Relaxed structures from a DFT study of one V atom on free-standing monolayer GaS with one S vacancy in the upper face

They can include metastable forms and reference structures, such as a clean host or a free molecule. Learned potentials proposed many of the starting structures, and made any amorphous part.

A slab (Ga32S31V, net moment 1 μB), relaxed in r2SCAN+rVV10:
64
Lattice="14.3082 0 0 -7.1541 12.3913 0 0 0 19" pbc="T T F"
S 7.083 12.362 6.992
S 12.463 3.187 7.22
S 8.981 9.218 7.22
S 1.756 3.122 7.307
S 5.325 3.087 7.348
S 5.306 9.236 7.287
S -3.583 12.369 7.307
S 3.486 12.386 7.286
S 8.9 3.091 7.353
S -0.026 6.192 7.352
S 3.543 6.177 7.353
S 7.117 6.18 7.353
S 10.695 6.187 7.363
S -1.815 9.291 7.352
S 1.776 9.299 7.367
S -0.044 12.389 7.353
Ga 1.712 1 8.227
Ga 12.458 1.11 8.179
Ga 7.18 10.252 8.179
Ga 5.321 1.024 8.425
Ga 8.896 1.026 8.425
Ga -0.05 4.11 8.412
Ga 3.537 4.114 8.425
Ga 7.111 4.117 8.424
Ga 10.696 4.121 8.415
Ga -1.813 7.226 8.419
Ga 1.761 7.224 8.423
Ga 5.326 7.209 8.425
Ga 8.906 7.221 8.415
Ga -3.63 10.311 8.412
Ga -0.028 10.323 8.423
Ga 3.58 10.34 8.421
V 7.032 12.333 9.562
Ga 5.302 1.025 10.863
Ga 8.914 1.028 10.865
Ga -0.05 4.093 10.865
Ga 3.528 4.097 10.863
Ga 7.109 4.116 10.859
Ga 10.701 4.101 10.859
Ga -1.816 7.225 10.851
Ga 1.76 7.223 10.855
Ga 5.337 7.224 10.865
Ga 8.891 7.235 10.859
Ga -3.645 10.32 10.865
Ga -0.029 10.322 10.855
Ga 3.594 10.348 10.874
Ga 1.539 0.901 11.01
Ga 12.639 0.996 11.076
Ga 7.171 10.466 11.075
S 1.739 3.063 11.932
S 5.323 3.085 11.939
S 8.901 3.092 11.931
S -0.03 6.183 11.915
S 3.542 6.176 11.921
S 7.118 6.181 11.931
S 10.691 6.185 11.898
S -1.825 9.292 11.915
S 1.777 9.299 11.909
S -3.643 12.384 11.932
S -0.045 12.389 11.921
S 10.695 0.011 11.966
S 12.474 3.124 12.008
S 5.346 9.275 11.966
S 8.931 9.259 12.008

A slab (Ga32S31V, net moment 1 μB), relaxed in r2SCAN+rVV10:
64
Lattice="14.3082 0 0 -7.1541 12.3913 0 0 0 19" pbc="T T F"
S 0.107 0.177 6.942
S 3.693 0.034 7.037
S 1.844 3.256 6.987
S -1.794 3.151 7.129
S -1.739 9.317 7.149
S -5.268 9.352 7.067
S 7.213 0.028 7.156
S 10.719 0.003 7.181
S 5.41 3.172 7.155
S 8.952 3.151 7.178
S 0.015 6.244 7.168
S -3.597 6.251 7.222
S 1.817 9.326 7.25
S 3.629 6.3 7.282
S 7.146 6.29 7.265
S 5.427 9.409 7.361
Ga 12.59 1.051 8.133
Ga 1.938 1.195 8.065
Ga 7.443 10.617 8.128
Ga 5.415 1.08 8.188
Ga 0.041 4.145 8.178
Ga 3.588 4.161 8.219
Ga -3.511 10.397 8.202
Ga 8.961 1.089 8.253
Ga 7.179 4.185 8.273
Ga 10.748 4.166 8.261
Ga -1.773 7.266 8.253
Ga 1.772 7.255 8.308
Ga 8.951 7.357 8.288
Ga -0.002 10.37 8.26
Ga 5.397 7.287 8.392
Ga 3.511 10.415 8.373
V 5.666 9.769 9.791
Ga 12.553 0.635 10.549
Ga 1.849 0.898 10.489
Ga 5.418 1.069 10.625
Ga -0.016 4.003 10.617
Ga 8.939 1.059 10.692
Ga 3.52 4.029 10.654
Ga 10.759 4.083 10.696
Ga 7.17 4.182 10.707
Ga -1.819 7.214 10.687
Ga 1.698 7.16 10.736
Ga 8.87 7.425 10.729
Ga -0.085 10.333 10.696
Ga -3.595 10.37 10.657
Ga 7.458 11.343 10.656
Ga 5.284 7.231 10.918
Ga 3.384 10.263 10.984
S 12.556 2.86 11.622
S 3.659 0.052 11.682
S 1.743 2.927 11.677
S 5.374 3.117 11.728
S -0.076 6.071 11.743
S 10.677 6.219 11.718
S -5.475 9.559 11.719
S 7.162 0.012 11.751
S 10.689 0.008 11.814
S 8.943 3.114 11.776
S 3.479 6.078 11.774
S 7.164 6.24 11.813
S -1.855 9.286 11.755
S 1.584 9.212 11.865
S 5.16 9.217 12.058

A slab (Ga32S31V, net moment 1 μB), relaxed in r2SCAN+rVV10:
64
Lattice="14.3082 0 0 -7.1541 12.3913 0 0 0 19" pbc="T T F"
S -1.816 3.352 7.045
S 14.25 0.058 7.245
S 1.807 3.108 7.239
S -0.006 6.198 7.247
S 1.645 9.194 7.206
S 3.48 12.306 7.158
S 5.357 3.108 7.283
S 8.916 3.106 7.275
S 3.61 6.217 7.324
S 7.143 6.242 7.321
S 10.686 6.259 7.287
S -5.321 9.289 7.294
S -1.82 9.284 7.266
S -3.603 12.376 7.305
S -0.041 12.384 7.268
S 5.373 9.384 7.435
Ga 12.379 1.46 8.179
Ga 8.926 1.01 8.321
Ga 0.031 4.146 8.302
Ga 10.688 4.198 8.313
Ga 3.297 10.176 8.295
Ga 5.332 1.039 8.355
Ga 1.756 1.055 8.393
Ga 3.571 4.127 8.371
Ga 7.13 4.156 8.362
Ga -1.791 7.228 8.359
Ga 1.769 7.16 8.367
Ga 8.923 7.244 8.442
Ga 5.378 7.274 8.443
Ga -3.541 10.334 8.432
Ga -0.075 10.327 8.35
Ga 7.509 10.422 8.539
V 5.286 11.545 8.769
Ga 0.023 4.003 10.746
Ga 1.726 0.72 10.843
Ga 12.567 0.738 10.808
Ga 5.361 1.021 10.788
Ga 8.933 1.021 10.767
Ga 3.552 4.062 10.818
Ga 10.758 4.068 10.754
Ga 7.137 4.167 10.8
Ga -1.758 7.172 10.797
Ga 1.8 7.162 10.799
Ga 0 10.295 10.787
Ga 5.417 7.322 10.873
Ga 8.949 7.297 10.885
Ga -3.56 10.262 10.886
Ga 3.604 10.364 10.86
Ga 7.268 11.125 10.919
S 12.549 2.908 11.74
S 1.752 2.925 11.829
S 8.941 3.095 11.816
S 0.018 6.08 11.832
S 10.767 6.126 11.843
S 1.809 9.253 11.819
S 5.493 9.476 11.803
S 0.002 12.367 11.834
S 5.374 3.085 11.872
S 3.594 6.178 11.868
S 7.165 6.21 11.919
S -1.724 9.22 11.889
S -5.343 9.32 11.942
S -3.503 12.351 11.909
S 10.637 0.006 11.955
